DFT results

DFT-r2SCAN gives Cs4BaI5 (space group R-3m) a plasma frequency for light polarized along a of 1.88 eV, an ωp,b of 1.88 eV and a plasma frequency along the c axis of 0.13 eV.

DFT-r2SCAN predicts that nickelphosphide (Ni3P) has a shear modulus G of 63 GPa and a Young modulus of 173 GPa.

r2SCAN+rVV10 gives delafossite CuGaO2 (space group R-3m) a ΔEf of -1.55 eV/atom.

DFT-r2SCAN predicts that FeIr7 (space group Fm-3m) has a ΔEf of -0.07 eV/atom.